Computed values

Formula & Symmetry & System & Functional & Result \\
\hline
face-centered cubic nickel & - & W on a lattice site (W$_{Ni}$), 12.5% W-doped & PBEsol+DMFT & maximum dynamically screened moment of a d shell in the paramagnetic state 0.454 Bohr magnetons; maximum equal-time d-shell moment 1.036 Bohr magnetons \\
(100) ScRu$_{2}$P$_{2}$ surface & I4/mmm, no. 139 & 4.0-Å-thick slab & PBEsol+DMFT & maximum dynamically screened moment of a d shell in the paramagnetic state 0.121 Bohr magnetons; maximum equal-time d-shell moment 1.452 Bohr magnetons; quasiparticle mass enhancement factor m*/m$_{b}$ 1.106 \\
Fe$_{3}$PtN & R$\bar{3}$m, no. 166 & - & PBEsol+DMFT & maximum dynamically screened moment of a d shell in the paramagnetic state 2.050 Bohr magnetons; maximum equal-time d-shell moment 2.518 Bohr magnetons \\
CsCl-type iron monosilicide & - & Ga on the Fe site (Ga$_{Fe}$), 1 out of 16 & PBEsol+DMFT & maximum dynamically screened moment of a d shell in the paramagnetic state 0.208 Bohr magnetons; maximum equal-time d-shell moment 1.599 Bohr magnetons \\
Ru$_{3}$Co$_{5}$Si$_{8}$ & R3, no. 146 & neutral Ru on the Co site (Ru$_{Co}$) (next to 7 Si), calculated in a cell of 32 atoms & PBEsol+DMFT & maximum dynamically screened moment of a d shell in the paramagnetic state 0.313 Bohr magnetons; maximum equal-time d-shell moment 1.401 Bohr magnetons \\
Ni2AgCu3 & P4/mmm & - & PBEsol+DMFT & maximum dynamically screened moment of a d shell in the paramagnetic state 0.247 Bohr magnetons; maximum equal-time d-shell moment 0.983 Bohr magnetons; quasiparticle mass enhancement factor m*/m$_{b}$ 1.798 \\
CrNiP & P$\bar{6}$2m, no. 189 & - & PBEsol+DMFT & maximum dynamically screened moment of a d shell in the paramagnetic state 1.128 Bohr magnetons; maximum equal-time d-shell moment 2.292 Bohr magnetons \\
(110) Cr$_{3}$Ru surface & P4/mmm, no. 123 & 8.0-Å-thick slab & PBEsol+DMFT & maximum dynamically screened moment of a d shell in the paramagnetic state 3.986 Bohr magnetons; maximum equal-time d-shell moment 4.144 Bohr magnetons \\
BaMnRhP2 & I-4m2 & - & PBEsol+DMFT & maximum dynamically screened moment of a d shell in the paramagnetic state 0.639 Bohr magnetons; maximum equal-time d-shell moment 2.089 Bohr magnetons \\
Au1 Ho1 Ni4 & F$\bar{4}$3m & Fe$_{Ni}$ center, doped with 25% iron & PBEsol+DMFT & maximum dynamically screened moment of a d shell in the paramagnetic state 2.431 Bohr magnetons; maximum equal-time d-shell moment 2.659 Bohr magnetons \\
MoIr3O8 & R-3 & Cl substituting for O (next to 3 Ir), 1 in 16 & PBEsol+DMFT & maximum dynamically screened moment of a d shell in the paramagnetic state 0.539 Bohr magnetons; maximum equal-time d-shell moment 1.741 Bohr magnetons \\
(110) TiTaNbRh surface & F$\bar{4}$3m, no. 216 & 4.5-Å-thick slab & PBEsol+DMFT & maximum dynamically screened moment of a d shell in the paramagnetic state 0.145 Bohr magnetons; maximum equal-time d-shell moment 1.782 Bohr magnetons; quasiparticle mass enhancement factor m*/m$_{b}$ 1.113 \\
Ba$_{2}$SrRuO$_{5}$ & Immm, no. 71 & - & PBEsol+DMFT & maximum dynamically screened moment of a d shell in the paramagnetic state 1.238 Bohr magnetons; maximum equal-time d-shell moment 1.841 Bohr magnetons; quasiparticle mass enhancement factor m*/m$_{b}$ 2.985 \\
(110) TaWMo$_{2}$ surface & P4/mmm, no. 123 & 4.5-Å-thick slab & PBEsol+DMFT & maximum dynamically screened moment of a d shell in the paramagnetic state 0.116 Bohr magnetons; maximum equal-time d-shell moment 1.770 Bohr magnetons; quasiparticle mass enhancement factor m*/m$_{b}$ 1.075 \\
corundum-type dititanium trioxide & R$\bar{3}$c, no. 167 & - & PBEsol+DMFT & maximum dynamically screened moment of a d shell in the paramagnetic state 0.160 Bohr magnetons; maximum equal-time d-shell moment 1.329 Bohr magnetons \\
SrPdSe$_{2}$ & Cmcm, no. 63 & - & PBEsol+DMFT & maximum dynamically screened moment of a d shell in the paramagnetic state 0.015 Bohr magnetons; maximum equal-time d-shell moment 0.771 Bohr magnetons \\
(110) MgSc$_{2}$Mn surface & P4/mmm, no. 123 & 8.9-Å-thick slab & PBEsol+DMFT & maximum dynamically screened moment of a d shell in the paramagnetic state 2.428 Bohr magnetons; maximum equal-time d-shell moment 2.881 Bohr magnetons \\
(10$\bar{1}$1) Fe$_{3}$Ga$_{2}$ surface & R$\bar{3}$m, no. 166 & 8.3-Å-thick slab & PBEsol+DMFT & maximum dynamically screened moment of a d shell in the paramagnetic state 2.511 Bohr magnetons; maximum equal-time d-shell moment 2.710 Bohr magnetons \\
α-nickel(II) molybdate & - & Cd on the Ni site (Cd$_{Ni}$) (site 1 of 2), 1 out of 4 & PBEsol+DMFT & maximum dynamically screened moment of a d shell in the paramagnetic state 1.860 Bohr magnetons; maximum equal-time d-shell moment 1.905 Bohr magnetons \\
CuAl2-type iron digermanide & - & Sn on the Fe site (Sn$_{Fe}$), 1 out of 8 & PBEsol+DMFT & maximum dynamically screened moment of a d shell in the paramagnetic state 1.410 Bohr magnetons; maximum equal-time d-shell moment 2.104 Bohr magnetons \\
delafossite PdCoO2 & R-3m & Li substituting for Co, 1 in 7 & PBEsol+DMFT & maximum dynamically screened moment of a d shell in the paramagnetic state 0.428 Bohr magnetons; maximum equal-time d-shell moment 1.279 Bohr magnetons \\
BaMoFeP$_{2}$ & I$\bar{4}$m2, no. 119 & - & PBEsol+DMFT & maximum dynamically screened moment of a d shell in the paramagnetic state 1.450 Bohr magnetons; maximum equal-time d-shell moment 2.132 Bohr magnetons; quasiparticle mass enhancement factor m*/m$_{b}$ 2.499 \\
MgLa2MoO6 & C2/m & Sb substituting for Mg, 1 in 4 & PBEsol+DMFT & maximum dynamically screened moment of a d shell in the paramagnetic state 2.561 Bohr magnetons; maximum equal-time d-shell moment 2.788 Bohr magnetons \\
Y3Fe2Ge7 & P2/m & neutral Fe vacancy, 24-atom cell & PBEsol+DMFT & maximum dynamically screened moment of a d shell in the paramagnetic state 0.514 Bohr magnetons; maximum equal-time d-shell moment 1.797 Bohr magnetons \\